Computed values

According to GGA-PBEsol, Pd₆S [No. 166] has a frequency of the lowest Γ-point optical mode (negative values denote imaginary frequencies) of -135.1 1/cm, a reflectivity at 589 nm of 62.39 %, an index of refraction at 589 nm of 2.724, an absorption index k at 589 nm of 3.886, an index of refraction at 193 nm of 1.290 and an absorption index k at 193 nm of 1.776. At the SevenNet-0 (machine-learned potential) level, Ga₅Al₂P₃Sb₄ [No. 160] shows a frequency of the lowest Γ-point optical mode (negative values denote imaginary frequencies) of 19.15 1/cm. At the PBEsol+U level, LiScO₂ [No. 166] shows a frequency of the lowest Γ-point optical mode (negative values denote imaginary frequencies) of -131.2 1/cm, a ⟨ε∞⟩ of 3.755, an isotropically averaged refractive index n(λ → ∞) of 1.938 and a refractive index difference ne − no of -0.295. At the GGA-PBEsol level, Sc₃Au₂Zn [No. 123] shows a frequency of the lowest Γ-point optical mode (negative values denote imaginary frequencies) of 55.95 1/cm. According to r²SCAN, Ti₃Cu [No. 221] has a frequency of the lowest Γ-point optical mode (negative values denote imaginary frequencies) of 153.8 1/cm. According to SevenNet-0 (machine-learned potential), CoPt₂Pd₃ [No. 155] has a frequency of the lowest Γ-point optical mode (negative values denote imaginary frequencies) of 66.54 1/cm. At the MACE-MPA-0 (machine-learned potential) level, Cu₈FeCo [No. 65] shows a frequency of the lowest Γ-point optical mode (negative values denote imaginary frequencies) of 97.43 1/cm. According to r²SCAN+D3(BJ), C₈H₆N₂S₆ [No. 14] has a frequency of the lowest Γ-point optical mode (negative values denote imaginary frequencies) of 22.40 1/cm. According to GGA-PBEsol, FeCoSi [P63/mmc] has a frequency of the lowest Γ-point optical mode (negative values denote imaginary frequencies) of -95.56 1/cm. According to PET-OMAD-S (machine-learned potential), Hf₂In₂C [No. 166] has a frequency of the lowest Γ-point optical mode (negative values denote imaginary frequencies) of 52.13 1/cm. According to DFT-LDA, Ag₃BrI₂ [No. 44] has a frequency of the lowest Γ-point optical mode (negative values denote imaginary frequencies) of 18.13 1/cm. At the MACE-MPA-0 (machine-learned potential) level, La₂Rh₄FeAs₃ [No. 115] shows a frequency of the lowest Γ-point optical mode (negative values denote imaginary frequencies) of 63.70 1/cm. At the DFT-LDA level, Al4P3As [R3m] shows a frequency of the lowest Γ-point optical mode (negative values denote imaginary frequencies) of 70.13 1/cm. At the r²SCAN level, BaMg2Si2O7 [C2/c] (+1% uniaxial strain along [100]) shows a frequency of the lowest Γ-point optical mode (negative values denote imaginary frequencies) of 55.01 1/cm, a ⟨ε∞⟩ of 2.736 and an isotropically averaged refractive index n(λ → ∞) of 1.654. According to PET-OMat-S (machine-learned potential), La₄Co₄AlGa [No. 5] has a frequency of the lowest Γ-point optical mode (negative values denote imaginary frequencies) of 55.14 1/cm. According to rVV10, HfWS2Se2 [Cm] has a frequency of the lowest Γ-point optical mode (negative values denote imaginary frequencies) of 62.10 1/cm. At the GGA-PBEsol level, MgMnZn [P4/nmm] shows a frequency of the lowest Γ-point optical mode (negative values denote imaginary frequencies) of 105.9 1/cm. At the PET-OMat-S (machine-learned potential) level, MnCd₂ [No. 123] (remark: not the ground state) shows a frequency of the lowest Γ-point optical mode (negative values denote imaginary frequencies) of 47.30 1/cm. At the PET-OMat-S (machine-learned potential) level, Mn2Fe3Ni3 [R-3m] shows a frequency of the lowest Γ-point optical mode (negative values denote imaginary frequencies) of 64.55 1/cm. According to PET-MAD-S 1.6 (machine-learned potential), YNbIr₂Sb₂ [No. 31] has a frequency of the lowest Γ-point optical mode (negative values denote imaginary frequencies) of 56.99 1/cm. According to r²SCAN, Ni₅Sn₂ [No. 123] has a frequency of the lowest Γ-point optical mode (negative values denote imaginary frequencies) of 100.6 1/cm. According to GGA-PBEsol, CdHf₂Mo [No. 123] has a frequency of the lowest Γ-point optical mode (negative values denote imaginary frequencies) of 85.53 1/cm. At the SevenNet-0 (machine-learned potential) level, CdBe₇S₅Se₃ [No. 156] shows a frequency of the lowest Γ-point optical mode (negative values denote imaginary frequencies) of 32.90 1/cm. According to GGA-PBEsol, SrCu₃Ge₄O₁₂ [No. 204] has a frequency of the lowest Γ-point optical mode (negative values denote imaginary frequencies) of 130.2 1/cm. At the SevenNet-l3i5 (machine-learned potential) level, Mg₄ZnSeTe₄ [No. 160] shows a frequency of the lowest Γ-point optical mode (negative values denote imaginary frequencies) of 26.66 1/cm. At the GGA-PBEsol level, α-UH₂O₄ ((100) in-plane biaxial strain of +2%) shows a frequency of the lowest Γ-point optical mode (negative values denote imaginary frequencies) of 51.91 1/cm, a ⟨ε∞⟩ of 4.227 and an isotropically averaged refractive index n(λ → ∞) of 2.056. Experiment gives unstrained UH2O4 (β, Pbca) a refractive index of 1.78 (at 589 nm, greatest principal value). At the GGA-PBEsol level, UAs [No. 194] shows a frequency of the lowest Γ-point optical mode (negative values denote imaginary frequencies) of 38.90 1/cm. At the MACE-MPA-0 (machine-learned potential) level, SrCoCdGa₂ [No. 123] shows a frequency of the lowest Γ-point optical mode (negative values denote imaginary frequencies) of 20.04 1/cm. At the r²SCAN+D3(BJ) level, RbH2I [Pmmn] (remark: doubtful: it relaxed to a cell whose proportions differ from the given one's by over 8%) shows a frequency of the lowest Γ-point optical mode (negative values denote imaginary frequencies) of -202.4 1/cm. According to HSE, Ta2NbMo5 [I4/mmm] has a frequency of the lowest Γ-point optical mode (negative values denote imaginary frequencies) of 123.2 1/cm. According to SevenNet-0 (machine-learned potential), Hf₂CrIr [No. 123] has a frequency of the lowest Γ-point optical mode (negative values denote imaginary frequencies) of 80.61 1/cm. At the PET-OMAD-S (machine-learned potential) level, PtAuSn₆ [No. 148] shows a frequency of the lowest Γ-point optical mode (negative values denote imaginary frequencies) of 26.70 1/cm.